First-principles data

At the WC level, TaNb3P4 (space group C2) (remark: doubtful: it includes the strain energy of another functional's geometry) shows a formation energy referenced to the I41md phases of NbP and TaP of -0.551 meV/atom.
At the SCAN level, TaNbP2 (space group Pc) (remark: doubtful: it includes the strain energy of another functional's geometry) shows a formation energy referenced to the I41md phases of NbP and TaP of -0.768 meV/atom.